DFT results

1. zinc sulphide (ZnS) (space group #156), holes: HSE06+SOC maximum power factor divided by relaxation time at 300 K 8.1 ×10¹⁰ W/(m K² s), maximum power factor divided by relaxation time at 600 K 25 ×10¹⁰ W/(m K² s), maximum power factor divided by relaxation time at 900 K 44 ×10¹⁰ W/(m K² s)
2. Mn2Co2RhPtAl2 (space group P-4m2): DFT (r2SCAN) principal EFG component V_zz at the Rh site -0.18 ×10²¹ V/m², principal EFG component V_zz at the Pt site 1.14 ×10²¹ V/m², Pt-site field-gradient asymmetry parameter 0.00
3. Hg₃Se₂Cl₂ (space group #199): r2SCAN+rVV10 principal EFG component V_zz at the Hg site -50.1 ×10²¹ V/m², Hg-site field-gradient asymmetry parameter 0.23, magnitude of e²qQ/h at the Hg site 469 MHz, highest Hg NQR frequency 236 MHz
4. Sr₂Au₃InGe₄ (space group #115): DFT (r2SCAN) C44 18.7 GPa
5. Zr(SeO3)2 (space group P21/c), at 300 K: DFT (r2SCAN) phonon frequency at which cumulative κ_lat reaches 50% of the total 51 cm-1, phonon frequency at which cumulative κ_lat reaches 90% of the total 277 cm-1
6. Zr₂FeRu (space group #225): r2SCAN+SOC μ_orb of Fe (spins ∥ c) 0.021 μB, Fe orbital moment for magnetization along the a axis 0.021 μB
7. TlH₅P₂O₈ (space group #15), holes: HSE06+SOC Seebeck coefficient α for a doping density of 1e+18/cm³ at 600 K 747 uV/K, Seebeck coefficient α for a doping density of 1e+19/cm³ at 600 K 549 uV/K, Seebeck coefficient α for a doping density of 1e+20/cm³ at 600 K 353 uV/K, Seebeck coefficient α for a doping density of 1e+21/cm³ at 600 K 171 uV/K
8. Ag₃(PF₆)F₂ (space group #21): r2SCAN+SOC (remark: The holes are so heavy that they may hop rather than move in bands, which the calculation assumes) intrinsic Seebeck coefficient at 900 K with DOS scattering -1004 uV/K
9. SrLa2Co (space group R3m): DFT (r2SCAN) average Bader charge of La 0.69 e, average Bader charge of Co -1.58 e
10. Cd3Zn2TeSe4 (space group Imm2): r2SCAN+rVV10 rms displacement u_rms of Cd along [100] at T = 298 K 0.150 Å, b-axis RMS displacement of Cd at 298 K 0.141 Å, r.m.s. amplitude of thermal vibration of Cd along the c-axis at T = 298 K 0.156 Å, rms displacement u_rms of Zn along [100] at T = 298 K 0.127 Å, b-axis RMS displacement of Zn at 298 K 0.125 Å, r.m.s. amplitude of thermal vibration of Zn along the c-axis at T = 298 K 0.126 Å
11. VPd6Sn (space group P4/mmm): r2SCAN+SOC magnetic anisotropy constant K -0.22 MJ/m³, magnetic anisotropy energy (MAE) -0.17 meV per magnetic atom
12. CaYB (space group #63): DFT (r2SCAN) energy above the hull (EAH) 77 meV per atom, energy of cohesion 4.37 eV atom⁻¹, volumetric mass density 3.08 g/cm³